Simulation summary

| formula | space group | system | theory | remark | result |
|---|---|---|---|---|---|
| TiSnPtSe6 | P3m1 | - | rSCAN | doubtful: it includes the strain energy of another functional's geometry | heat of formation -0.70 eV per atom |
| ordered NbSe0.5S0.5 | Pmm2 | Pmm2-type order, 50% pairs of dissimilar atoms | r2SCAN | - | a 3.359 angstrom; lattice constant b 3.395 angstrom; c-axis lattice parameter 11.79 angstrom; crystal density 7.333 g/cm3; nearest-neighbor distance averaged over all atoms 2.538 angstrom |